{"formula": "trigonal LaCaNaCl6", "sg": "P3, no. 143", "xc": "GGA-PBEsol", "E_f [eV per atom]": -2.35}
{"formula": "Y3Sc2GaN6", "sg": "C2/m", "xc": "MACE-MPA-0 (machine-learned potential)", "E_f [eV per atom]": -1.41}
{"formula": "orthorhombic Ta2AlLuO8", "sg": "Imm2, no. 44", "xc": "MS1", "E_f [eV per atom]": -3.07}
{"formula": "Ag3TiRh4", "sg": "P4/mmm", "xc": "GGA-PBEsol", "E_f [eV per atom]": -0.01}
{"formula": "tetragonal In2VF4", "sg": "I4/mmm, no. 139", "xc": "LDA", "remark": "doubtful: it includes the strain energy of another functional's geometry", "E_f [eV per atom]": -2.10}
{"formula": "cubic AlNiNb", "sg": "F-43m, no. 216", "xc": "GGA-PBEsol", "E_f [eV per atom]": -0.36}
{"formula": "tetragonal AlIn2BSb4", "sg": "P-42m, no. 111", "xc": "HSE06", "remark": "doubtful: it includes the strain energy of another functional's geometry", "E_f [eV per atom]": 0.05}
{"formula": "monoclinic Pd2Ta3HfSi4", "sg": "Cm, no. 8", "xc": "MACE-MPA-0 (machine-learned potential)", "E_f [eV per atom]": -0.63}
{"formula": "K2CaTiS4", "sg": "P2/m", "xc": "r2SCAN+D3(BJ)-ATM", "E_f [eV per atom]": -1.80}
{"formula": "trigonal ordered Cd0.875Hg0.125S", "sg": "P3m1, no. 156", "xc": "r²SCAN", "E_f [eV per atom]": -0.75}
{"formula": "Mg4ZnSe5", "sg": "I-4m2", "xc": "GGA-PBEsol", "E_f [eV per atom]": -1.10}
{"formula": "orthorhombic ordered In0.5Ga0.5N", "sg": "Pmc21, no. 26", "xc": "GGA-PBEsol", "E_f [eV per atom]": -0.26}
{"formula": "orthorhombic SnZnAg2S2Te2", "sg": "Fmm2, no. 42", "xc": "HSE06", "E_f [eV per atom]": -0.36}
{"formula": "orthorhombic Pt5Mo", "sg": "Cmmm, no. 65", "xc": "SevenNet-0 (machine-learned potential)", "E_f [eV per atom]": -0.25}
{"formula": "monoclinic ordered In0.75Ga0.25As0.25P0.25Sb0.5", "sg": "Cm, no. 8", "xc": "HSE06", "E_f [eV per atom]": -0.27}
{"formula": "orthorhombic SnPb2STeSe", "sg": "Imm2, no. 44", "xc": "LAK", "E_f [eV per atom]": -0.52}
{"formula": "Mg4Cu3In", "sg": "P4/mmm", "xc": "r2SCAN+D3(BJ)", "E_f [eV per atom]": -0.05}
{"formula": "stibnite Sb2S3", "xc": "r2SCAN+D3(BJ)", "E_f [eV per atom]": -0.39, "expt.": "formation enthalpy = -36 kcal/mol (298 K)"}
{"formula": "trigonal Pt2HfSSe5", "sg": "P3m1, no. 156", "xc": "r2SCAN+D3(BJ)", "E_f [eV per atom]": -0.81}
{"formula": "BaSrZnSb2", "sg": "Cmc21", "xc": "GGA-PBEsol", "E_f [eV per atom]": -0.86}
{"formula": "Li2BiAsO6", "sg": "C2", "xc": "SCAN", "remark": "doubtful: it includes the strain energy of another functional's geometry", "E_f [eV per atom]": -1.51}
{"formula": "triclinic InMnAgTe3", "sg": "P1, no. 1", "xc": "GGA-PBEsol", "E_f [eV per atom]": -0.12}
{"formula": "Ti4NiAu", "sg": "P4/mmm", "xc": "r2SCAN+rVV10", "E_f [eV per atom]": -0.34}
{"formula": "trigonal NaRbPH", "sg": "P3m1, no. 156", "xc": "RPA@r2SCAN", "E_f [eV per atom]": -0.43}